| crystal | symmetry | system | theory | remark | result |
|---|---|---|---|---|---|
| NTa<sub>2</sub>Zr | P4/nmm | - | r2SCAN | - | near-Fermi-level density of states (DOS, window half-width ≈ 0.4 eV) 0.610 states/eV per atom |
| Ag<sub>6</sub>BaSr<sub>2</sub> | P6/mmm | neutral strontium-site vacancy, supercell size: 27 atoms | PBEsol | - | near-Fermi-level density of states (DOS, window half-width ≈ 0.4 eV) 0.369 states/eV per atom |
| Ag<sub>2</sub>Pd<sub>2</sub>Sr<sub>7</sub> | Imm2 | - | optB88-vdW | - | near-Fermi-level density of states (DOS, window half-width ≈ 0.4 eV) 0.605 states/eV per atom |
| AlGe<sub>3</sub>Pt<sub>4</sub>Sr<sub>2</sub> | P-4m2 | silicon at the germanium position (4-fold site), 1 out of 12 | HSE06 | - | near-Fermi-level density of states (DOS, window half-width ≈ 0.4 eV) 0.437 states/eV per atom |
| Ga<sub>2</sub>La<sub>5</sub> | C2/c | indium at the gallium position, 1 out of 8 | r2SCAN+SOC | doubtful: the cells may differ in a second way, such as a distortion that only some of them made, so their differences needn't come from the stated change | near-Fermi-level density of states (DOS, window half-width ≈ 0.4 eV) 1.069 states/eV per atom |
| γ-CuTi | P4/nmm | tin at the copper position, 1 out of 16 | PBEsol | - | near-Fermi-level density of states (DOS, window half-width ≈ 0.4 eV) 0.574 states/eV per atom |
| HfMoN<sub>2</sub> | P312 | bismuth at the molybdenum position (site 3 of 3), 1 out of 9 | HSE06 | - | near-Fermi-level density of states (DOS, window half-width ≈ 0.4 eV) 0.236 states/eV per atom |
| B<sub>2</sub>BaIrRh | I-4m2 | - | PBEsol | - | near-Fermi-level density of states (DOS, window half-width ≈ 0.4 eV) 0.271 states/eV per atom |
| B2 CaCd | - | - | r2SCAN | - | near-Fermi-level density of states (DOS, window half-width ≈ 0.4 eV) 0.618 states/eV per atom |
| Al<sub>3</sub>IrLa | I4mm | - | PBEsol | - | near-Fermi-level density of states (DOS, window half-width ≈ 0.4 eV) 0.613 states/eV per atom |
| AuCu<sub>6</sub>Ga | P-6m2 | - | PBEsol | - | near-Fermi-level density of states (DOS, window half-width ≈ 0.4 eV) 0.273 states/eV per atom |
| Al<sub>3</sub>Cu<sub>2</sub>NiZr<sub>3</sub> | P31m | iron at the copper position, 1 out of 6 | LDA | - | near-Fermi-level density of states (DOS, window half-width ≈ 0.4 eV) 0.640 states/eV per atom |
| Ta<sub>8</sub>W | I4/mmm | neutral hydrogen interstitial, supercell size: 27 atoms | r2SCAN | - | near-Fermi-level density of states (DOS, window half-width ≈ 0.4 eV) 1.076 states/eV per atom |
| BaNi3Ge2 | P63/mmc | Ga substituting for Ge, 1 in 12 | HSE06 | - | near-Fermi-level density of states (DOS, window half-width ≈ 0.4 eV) 0.456 states/eV per atom |
| Mg<sub>2</sub>Ni<sub>3</sub>Sc<sub>3</sub> | P6<sub>3</sub>/mcm | manganese at the nickel position, 1 out of 12 | HSE12s | - | near-Fermi-level density of states (DOS, window half-width ≈ 0.4 eV) 0.609 states/eV per atom; spin polarization near E<sub>F</sub> -7.84 %; total spin moment m<sub>s</sub> of the cell 5.015 Bohr magnetons; maximum site-projected spin moment 4.439 Bohr magnetons |
| BiLaNi | P6<sub>3</sub>/mmc | phosphorus at the bismuth position, 1 out of 12 | HSE06 | - | near-Fermi-level density of states (DOS, window half-width ≈ 0.4 eV) 0.328 states/eV per atom |
| Ag<sub>15</sub>Pd | P-6m2 | neutral silver-site vacancy (site 1 of 5), supercell size: 32 atoms | PBEsol | - | near-Fermi-level density of states (DOS, window half-width ≈ 0.4 eV) 0.307 states/eV per atom |
| NbO<sub>2</sub> | Pnma | - | LDA+U | - | near-Fermi-level density of states (DOS, window half-width ≈ 0.4 eV) 0.554 states/eV per atom |
| Al<sub>6</sub>AsSb<sub>5</sub> | P-62m | - | OFR2 | - | near-Fermi-level density of states (DOS, window half-width ≈ 0.4 eV) 0.357 states/eV per atom; mixing enthalpy with respect to P63/mmc AlAs and P63/mmc AlSb 10.13 meV atom⁻¹ |
| CGaNb<sub>3</sub> | Cmcm | neutral niobium-site vacancy (15-fold site), supercell size: 30 atoms | optB88-vdW | - | near-Fermi-level density of states (DOS, window half-width ≈ 0.4 eV) 0.531 states/eV per atom |
| BaNi3Zn2 | P6/mmm | Ga substituting for Zn, 8.33% Ga | r2SCAN+rVV10 | - | near-Fermi-level density of states (DOS, window half-width ≈ 0.4 eV) 0.465 states/eV per atom |
| ordered SrZn<sub>2</sub>In<sub>0.5</sub>Al<sub>1.5</sub> | P-4m2 | neutral native aluminum interstitial, supercell size: 30 atoms | r2SCAN+SOC | - | near-Fermi-level density of states (DOS, window half-width ≈ 0.4 eV) 0.304 states/eV per atom |
| Ag<sub>2</sub>Al<sub>5</sub>Cu<sub>5</sub> | P3m1 | neutral silver-site vacancy (next to 9 Ag and 3 Al), supercell size: 48 atoms | LDA | - | near-Fermi-level density of states (DOS, window half-width ≈ 0.4 eV) 0.322 states/eV per atom |
| A15 Mo3Al | Pm-3n | Co substituting for Mo, 16.7% Co | r2SCAN+rVV10 | - | near-Fermi-level density of states (DOS, window half-width ≈ 0.4 eV) 0.578 states/eV per atom; spin polarization near E<sub>F</sub> 3.29 %; total spin moment m<sub>s</sub> of the cell 1.545 Bohr magnetons; maximum site-projected spin moment 1.468 Bohr magnetons |